[optB88-vdW//rev-vdW-DF2] TaSi2 in P6422, (11-21) surface plane, outer planes as cut: TaSi2/Si/TaSi/Si at depths of 0.0/0.3/0.4/1.8 Å (remark: not checked against measurements): E_surf = 2.57 J/m²
[r2SCAN+rVV10] gaseous bis(cyclopentadienyl)iron (FeCp2), C atom (bonded to H, 2 C and Fe; one of 10 alike), single molecule in vacuum: bonded C–H distance = 1.08 angstrom, internuclear distance of the carbon-carbon bond = 1.43 angstrom, bonded C–Fe distance = 2.03 angstrom
[transition-state theory with Eckart tunneling on ωB97M-V//ωB97X-D3(BJ) (ωB97X-V for some structures)] gas-phase oxidative addition MoCp(CO)(NO) + H2 → MoH2Cp(CO)(NO) (remark: this method missed its lab check on rates; needs a change of spin, so may be far slower; may be far slower at low pressure; the pair may be trapped as a complex; a path in another spin may be far faster): log10 of the reaction probability per collision (100 °C, quintet path, high-pressure limit) = -24.9, log10 of the reaction probability per collision (200 °C, quintet path, high-pressure limit) = -20.0, log10 of the reaction probability per collision (300 °C, quintet path, high-pressure limit) = -16.9, log10 of the reaction probability per collision (400 °C, quintet path, high-pressure limit) = -14.7
[LDA on r2SCAN geometries] ZnS in F-43m, intrinsic stacking fault (ISF) on (111), ε_⊥ = +3% (tension positive), energies as enthalpies at the resulting constant normal stress (remark: not checked against measurements): fault energy per unit area = 9.5 mJ/m²
[r²SCAN] Si at the Σ5 (310)[001] symmetric tilt grain boundary in fcc Ir, substituting for Ir 0.6 Å from the boundary plane, one solute atom per 0.94 nm² (remark: this method missed its lab check): E_seg vs. substitutional solute in bulk Ir (E_seg < 0: segregation favored) = -0.60 eV
[r2SCAN+rVV10//PBE0-D3(BJ)] gas-phase reaction WO2Cl2 → WOCl2 + O (remark: not checked against measurements; a ground state's spin is unsure): heat of reaction, ΔH, at 298 K = 703.3 kJ/mol
[transition-state theory on RPBE with r2SCAN+rVV10's prefactor] single gold adatom at an A-type step, with its square microfacet, on Al(111) (remark: the same calculation in r2SCAN+rVV10 missed its lab check on barriers): k_hop,down per path (T = 25 °C) = 4.2e+09 s⁻¹, k_hop,down per path (T = 100 °C) = 1.4e+10 s⁻¹, k_hop,down per path (T = 250 °C) = 5.4e+10 s⁻¹
[ωB97M-V//ωB97X-D3(BJ)] gas-phase dissociation Si(O)Me2⁻ → Si(O)Me⁻ + CH3 (remark: not checked against measurements): ΔE_diss(0 K) = 2.00 eV